First-principles data

VMo2AlC2 (P6_3/mmc)
functional: GGA-PBEsol
B_0: 241 GPa

MgRuGa (Pmmm), +2.4% biaxial strain in the (100) plane, other dimensions held
functional: MACE-MPA-0 (machine-learned potential)
strain energy: 12.66 meV/atom
⟨σ_∥⟩ (tension positive): 4.278 GPa

Au3Zn (Pm-3m)
functional: MACE-MPA-0 (machine-learned potential)
remark: without LO-TO splitting
highest optical phonon frequency at Γ: 133 cm^-1

Sr2ZnNi3Si4N2 (C222)
functional: GGA-PBEsol
calculated bandgap: 0.00 eV

Co5Ti (Amm2)
functional: GGA-PBEsol
magnetic moment per atom: 0.80 Bohr magnetons per atom

FeRhCoSi (F-43m), +1% uniaxial strain parallel to [001]
functional: r²SCAN
remark: without LO-TO splitting
highest optical phonon frequency at Γ: 292 cm^-1

In2Ga2SSe3 (Cm)
functional: LDA
B_0: 31 GPa

ordered ZnS0.8Te0.2 (R3m)
functional: GW (G0W0@r²SCAN)
calculated bandgap: 1.46 eV

RbLiTeI6 (P312)
functional: r²SCAN+D3(BJ)
volume per atom: 43.9 Å³ per atom

PdPt3 (I4/mmm), on the lattice of PdCu3
functional: r²SCAN
density of states within about 0.2 eV of the Fermi energy: 1.268 states/eV per atom
mean carrier speed at the Fermi energy: 4.170 10⁵ m/s
unscreened plasma energy averaged over polarisation directions: 8.373 eV
intraband plasma energy for polarisation parallel to the basal plane: 8.700 eV
unscreened plasma frequency along c: 7.680 eV
ρ_0λ averaged over transport directions: 3.992 10⁻¹⁶ Ω m²

K3BiSe4 (Cmmm)
functional: GGA-PBEsol
lowest zone-center optical phonon frequency (negative if imaginary): 27.18 cm^-1

LaAuGa2 (R-3m)
functional: AM05
volume per atom: 21.4 Å³ per atom

CaLaGaSi (Amm2)
functional: GGA-PBEsol
lowest zone-center optical phonon frequency (negative if imaginary): 111.6 cm^-1
electron-phonon coupling constant λ: 0.246
electronic MFP λ_e (T = 300 K): 6.688 nm

coesite (SiO2) (C2/c)
functional: GGA-PBEsol
lowest zone-center optical phonon frequency (negative if imaginary): 75.87 cm^-1
⟨ε_∞⟩: 2.682
polarization-averaged long-wavelength refractive index: 1.637
measured: refractive index = 1.599 (coesite, monoclinic, at 589 nm); SiO2 (amorphous): electronic permittivity = 2.13

Rb2AgZrOF5 (I4mm)
functional: SevenNet-l3i5 (machine-learned potential)
ΔE_f: -2.77 eV/atom

Mg3AlB8 (P6/mmm)
functional: HSE06
volume per atom: 9.2 Å³ per atom